Simulation summary

crystal  space group  case  functional  remark  isotropic hyperfine parameter a(⁶⁹Ga) [MHz]  dipolar hyperfine coupling T(⁶⁹Ga) (A∥ = A_iso + 2T) [MHz]
wurtzite GaN  No. 186  Zn_Ga–F_i, charge -1, spin 1/2, about Cs symmetry, nucleus: Ga with 4 N at 1.94 to 1.96 Å, 1.94 Å from the atom with the most spin, mean of 2 alike  HSE06  the isotropic part lacks core polarization  -77.6  -1.90
β-Ga2O3  -  Au_Ga, charge -1, spin 1/2, on the Ga site with 6 O at a mean 2.00 Å, about C1 symmetry, nucleus: Ga with 6 O at 1.94 to 2.10 Å, 3.16 Å from the atom with the most spin  PBEsol on HSE06 geometries  the isotropic part lacks core polarization  -19.8  -0.42
cubic GaAs  -  W_Ga, charge 0, spin 1/2, about D2d symmetry, nucleus: Ga with 4 As at 2.45 to 2.47 Å, 4.02 Å from the atom with the most spin, mean of 8 alike  DD-PBE0 on HSE06 geometries  the ground state is unsure; the isotropic part lacks core polarization  17.2  1.46
cubic GaP  -  Ga_P, charge +1, spin 3/2, about Td symmetry, nucleus: Ga with 3 P at 2.34 Å and 1 Ga at 2.54 Å, 2.54 Å from the atom with the most spin, mean of 4 alike  r2SCAN on HSE06 geometries  the ground state is unsure; the isotropic part lacks core polarization; in a test radical the isotropic part was over 25% off the all-electron value  59.1  23.0